DFT results

We ran PBE+D3(BJ) on a sheet of beta-PbO (Pbcm) (3 layers) and found that its IP is 4.68 eV.
When the In2GaAl2As5 (11-20) surface (R3m) (film thickness 8.4 Å) is calculated with GGA-PBE, the IP is 5.11 eV.
We ran PBE+D3(BJ) on the (11-20) surface of In2AlSbAs2 (P3m1) (6.6 Å film) and found that its IP is 5.00 eV.
We ran GGA-PBE on the Ca2SeTe (11-20) surface (R-3m) (film thickness 4.4 Å) and found that its IP is 4.91 eV.
When the hafnium zirconate (110) surface (I41/a) (film thickness 5.4 Å) is calculated with GGA-PBEsol, the IP is 5.31 eV.
When a sheet of W2S3Se (Cm) (3 layers) is calculated with rev-vdW-DF2 (remark: doubtful), the IP is 4.73 eV.
When the Ga3Al2P4As (11-20) surface (R3m) (film thickness 5.9 Å) is calculated with GGA-PBE, the IP is 5.47 eV.
We ran GGA-PBE on the InGaSb2 (11-20) surface (P3m1) (film thickness 4.5 Å) and found that its IP is 5.01 eV.
When a (110) film of PbSe (about 9 Å thick) is calculated with GGA-PBEsol, the IP is 4.76 eV.
When the (11-20) surface of MgCdS2 (P3m1) (12.2 Å film) is calculated with GGA-PBE, the IP is 6.31 eV.
We ran HSE06@PBE on the (100) surface of Sn2SSe (Pmn21) (4.1 Å film) and found that its IP is 5.21 eV.
When the SiGe (100) surface (Pmma) (11.9 Å slab, dangling bonds saturated with H) is calculated with GGA-PBE, the IP is 4.52 eV.